Compound & Space group & Method & Result \\
\hline
TiGaAl2Sb4 & P-4m2 & DFT-PBE & elastic modulus C13 36.93 GPa; elastic modulus C33 71.42 GPa; elastic modulus C44 14.82 GPa; maximum local spin moment 0.839 μ_B \\
Zr3Sn3N8 & P-6 & DFT-PBE & elastic modulus C13 76.86 GPa; elastic modulus C33 228.6 GPa; elastic modulus C44 29.01 GPa \\
InGaSSe & P-6m2 & rVV10 & elastic modulus C13 12.91 GPa; elastic modulus C33 40.86 GPa; elastic modulus C44 8.27 GPa; ν_H 0.280 \\
ScInN2 & P-4m2 & DFT-PBEsol & elastic modulus C13 122.8 GPa; elastic modulus C33 167.0 GPa; elastic modulus C44 60.95 GPa; ν_H 0.358; polycrystalline longitudinal sound velocity 6.176 km/s; transverse wave speed c_T in a polycrystalline solid 2.902 km/s \\